Simulation summary

Compound	Symmetry	Functional	Result
Cs3Np2OCl10	C2/m, #12	r²SCAN+U	nearest neighbours (Np–O) 1.90 Å; nearest neighbours (Np–Cl) 2.53 Å; nearest neighbours (Cs–Cl) 3.55 Å
LiTl3O2	C2/m, #12	r²SCAN+rVV10	nearest neighbours (Li–O) 1.96 Å; nearest neighbours (Tl–O) 2.45 Å
CsIn4Cl5	C2/m	r²SCAN+rVV10	nearest neighbours (In–Cl) 2.94 Å; nearest neighbours (Cs–Cl) 3.41 Å
Mg6SnBi2	Immm, #71	r²SCAN+rVV10	nearest neighbours (Mg–Sn) 2.87 Å; nearest neighbours (Mg–Bi) 2.99 Å; nearest neighbours (Mg–Mg) 2.99 Å
Y2MnNi9	P4/mmm, #123	DFT (r2SCAN)	nearest neighbours (Mn–Ni) 2.49 Å; nearest neighbours (Ni–Ni) 2.49 Å; nearest neighbours (Y–Ni) 2.66 Å
IrBi3	Im-3	r²SCAN+rVV10	nearest neighbours (Ir–Bi) 2.72 Å
AlSb2O6	P321, #150	DFT (r2SCAN)	nearest neighbours (Al–O) 1.90 Å; nearest neighbours (Sb–O) 1.98 Å
AgPd2Rh3Se8	R3m, #160	DFT (r2SCAN)	nearest neighbours (Rh–Se) 2.47 Å; nearest neighbours (Pd–Se) 2.48 Å; nearest neighbours (Ag–Se) 2.54 Å
AgP2Se6	C2/c, #15	r²SCAN+rVV10	nearest neighbours (P–Se) 2.16 Å; nearest neighbours (Ag–Se) 2.58 Å
YbPdTl	P-62m	DFT (r2SCAN)	nearest neighbours (Pd–Tl) 2.83 Å; nearest neighbours (Yb–Pd) 3.06 Å
Cs2KUCl6	Fm-3m, #225	r²SCAN+U	nearest neighbours (U–Cl) 2.75 Å; nearest neighbours (K–Cl) 2.97 Å; nearest neighbours (Cs–Cl) 4.04 Å
Ag2RhF6	P21/c, #14	DFT (r2SCAN)	nearest neighbours (Rh–F) 1.94 Å; nearest neighbours (Ag–F) 2.30 Å